We ran r2SCAN+rVV10 on the Ru_n cluster (n = 3) adsorbed on a 1T-phase PtSe2 monolayer (lowest-energy structure lying parallel to the surface) (remark: the flat form isn't level) and found that its minimum Ru–Ru distance within the cluster is 2.32 Å, its shortest distance to a surface Se atom is 2.30 Å, its Bader net charge on the supported cluster (positive = electron-deficient) is 0.72 e, its m_s of the cluster (Hirshfeld, net) is 4.4 μB and its cluster adhesion energy referenced to the unrelaxed gas-phase cluster in its supported shape (positive means bound) is 5.25 eV.
We ran r2SCAN+rVV10 on the Ru_n cluster (n = 6) adsorbed on a 1T-phase SnS2 monolayer (lowest-energy structure lying parallel to the surface) (remark: its magnetic state differs between methods; the flat form isn't level) and found that its minimum Ru–Ru distance within the cluster is 2.52 Å, its shortest distance to a surface S atom is 2.20 Å, its Bader net charge on the supported cluster (positive = electron-deficient) is 1.84 e, its m_s of the cluster (Hirshfeld, net) is 6.7 μB and its cluster adhesion energy referenced to the unrelaxed gas-phase cluster in its supported shape (positive means bound) is 13.09 eV.